* MnLiCs2C6N6 [Fm-3m, No. 225], -1% uniaxial strain along [110]: PBE net magnetization 0.12 μB per atom
* CsCl-type CdTm [Pm-3m, No. 221]: PBEsol net magnetization 0.64 μB per atom
* MnTlCs2Cl6 [Fm-3m, No. 225]: MS2 net magnetization 0.40 μB per atom
* NaSiVO5 [C2/c]: PBE+U net magnetization 0.00 μB per atom